DFT results

According to LDA on r²SCAN+rVV10 geometries, a shorted capacitor of polar (Pca21) Hf0.5Zr0.5O2 (001) on Ti-ended TiN(111) and under Al(111) (8 cation planes thick, ordered alloy, rock-salt TiN and fcc Al strained to fit the film, abrupt single-domain model, polarization counted from cubic fluorite, polarized away from the top interface) (remark: not checked against measurements; the top electrode is strained by up to 6.9%; an electrode reconstructed; the film became distorted at an interface) has an out-of-plane internal field E_int in the film (positive if parallel to the polarization) of -4.2 MV/cm.

According to TASK on r²SCAN+rVV10 geometries, a short-circuited metal-insulator-metal stack (metal: Pt(111), insulator: wurtzite Al0.67Sc0.33N(0001)) (8 cation planes, ordered alloy with zigzag minority-cation chains, fcc Pt in-plane strained to the film, abrupt interfaces and one domain, metal atoms of the top electrode's first plane replaced by Ti, polarization pointing into the film from the top interface) (remark: not checked against measurements; an electrode reconstructed) has an out-of-plane internal field E_int in the film (positive if parallel to the polarization) of 11.6 MV/cm.

According to PBEsol on r²SCAN+rVV10 geometries, a shorted capacitor of polar (Pca21) HfO2 (001) between Mo(110) electrodes (10 cation planes thick, bcc Mo strained to fit the film, abrupt single-domain model, polarization counted from cubic fluorite) (remark: not checked against measurements) has an out-of-plane internal field E_int in the film (positive if parallel to the polarization) of 1.9 MV/cm.

According to LDA on r²SCAN+rVV10 geometries, a short-circuited metal-insulator-metal stack (metal: Au(111), insulator: wurtzite Zn0.67Mg0.33O(0001)) (8 cation monolayers, chemically ordered with zigzag rows of the minor cation, single-domain state, abrupt contacts to fcc Au strained onto the film) (remark: not checked against measurements; an electrode reconstructed; a band edge may be pinned at the Fermi level) has an out-of-plane internal field E_int in the film (positive if parallel to the polarization) of -2.8 MV/cm.

According to PBEsol in Quantum ESPRESSO on r²SCAN+rVV10 geometries, a slab of Pca2_1 HfO2(001) in contact on both sides with the Si face of short-circuited CoSi2(001) electrodes (monodomain ferroelectric 8 cation layers thick, CoSi2 (CaF2 structure) constrained to its in-plane lattice, abrupt interfaces, polarization with respect to Fm-3m fluorite) (remark: not checked against measurements; the electrode is strained by up to 5.6%) has an out-of-plane internal field E_int in the film (positive if parallel to the polarization) of -0.1 MV/cm.

According to TASK on r²SCAN+rVV10 geometries, a (001)-oriented ferroelectric PbZr0.5Ti0.5O3 film (P4mm) sandwiched between short-circuited rhodium-terminated RhAl(001) electrodes (17 cation planes thick, ending in (Zr,Ti)O2, ordered alloy, CsCl-type RhAl strained to fit the film, abrupt single-domain model) (remark: not checked against measurements; the electrode is strained by up to 5.2%; carriers spilled into the film in r2SCAN+rVV10, so barriers and fields reflect a pinned band edge, not the interface) has an out-of-plane internal field E_int in the film (positive if parallel to the polarization) of -4.9 MV/cm.

According to r²SCAN+rVV10, the short-circuited TiN(111)/wz-Al0.67Sc0.33N(0001)/TiN(111) heterostructure with each electrode terminated by its Ti plane (8 cation planes thick, ordered alloy with zigzag chains of the rarer cation, rock-salt TiN strained to fit the film, abrupt single-domain model, with 1 N removed and 1 O added for each outermost cation at its top interface, polarized toward the top interface) (remark: not checked against measurements; the electrode is strained by up to 5.6%; a band edge is near the Fermi level in r2SCAN+rVV10, so carriers may spill into the film) has an out-of-plane internal field E_int in the film (positive if parallel to the polarization) of -2.4 MV/cm.